{"compound": "a-SiO2 (4.1 OH/nm²)", "system": "C atom (in C2H2; bonded to H and C, and to O of the surface) of reacted C2H2 (inserted into a surface Si-O bond), 0.69 nm⁻² coverage", "method": "r2SCAN+rVV10", "remark": "one small patch, and a learned potential made the glass; the surface is metastable, as it has a lower form; other products may be lower", "bond distance R(C–H) [Å]": 1.09, "carbon–carbon bond length [Å]": 1.34, "interatomic distance of the C-O bond (adsorbate to substrate) [Å]": 1.36, "height z (z = 0 at the top heavy atom of the adsorbate-free surface) [Å]": -1.0}
{"compound": "1 ML H(fcc)/Ru(0001)", "system": "C atom (in C3H7O; bonded to 3 H and C; one of 2 alike) of reacted acetone (turned into C3H7O (with H from the slab, on Ru)), 0.99 nm⁻² coverage", "method": "r2SCAN+rVV10", "remark": "other products may be lower", "bond distance R(C–H) [Å]": 1.09, "carbon–carbon bond length [Å]": 1.51, "height z (z = 0 at the top heavy atom of the adsorbate-free surface) [Å]": 3.5}